Simulation summary

HSE06 predicts that TaCoIr in Cmcm (lattice parameters set to TaCoNi values) has an electronic density of states near the Fermi level (within about 0.2 eV) of 0.512 states/eV per atom.

HISS predicts that Hf3SiO in Cmcm has an average volume per atom of 15.8 A^3/atom.

r2SCAN predicts that Mg4BC in P-3m1 (P-3m1 order with 100% unlike pairs) has a heat of formation of 0.05 eV per atom.

HSE06 predicts that Ti2VRuN4 in P-6m2 (remark: without LO-TO splitting) has a highest-frequency Γ mode without LO–TO splitting of 705 cm-1.

PET-OMat-S (machine-learned potential) gives Zr3Ru2Si4 in C2/m a minimum optical phonon frequency ω_min at the Γ point (imaginary modes negative) of 109.6 cm-1.

HSE06 gives gupeiite (Fe3Si) (+2.4% axial strain in the [001] direction) (remark: doubtful) an elastic strain energy of -16.17 meV/atom and a uniaxial stress σ (positive in tension) of -5.381 GPa.

MACE-MPA-0 (machine-learned potential) gives FeNi8Au2 in C2/m a minimum optical phonon frequency ω_min at the Γ point (imaginary modes negative) of 82.92 cm-1.

r2SCAN predicts that Hf5Pd in Cmmm (+0.5% axial strain in the [100] direction) has an average volume per atom of 20.7 A^3/atom.